DFT results

ordered WSnTe$_{1.5}$S$_{2.5}$ (P1, #1) by rVV10 (remark: doubtful: the cell and its end members may not have kept one structure) => WSnTe$_4$–WSnS$_4$ mixing energy (Cm endmembers as reference) -4.665 meV per atom